{"compound": "gamma′-Ni3Al", "space_group": "Pm-3m", "system": "+3.6% biaxial strain in the (110) plane", "method": "SevenNet-l3i5 (machine-learned potential)", "minimum optical phonon frequency ω_min at the Γ point (imaginary modes negative) [cm^-1]": 164.3}
{"compound": "YMn2Cu", "space_group": "R3m", "method": "r²SCAN", "minimum optical phonon frequency ω_min at the Γ point (imaginary modes negative) [cm^-1]": 119.8}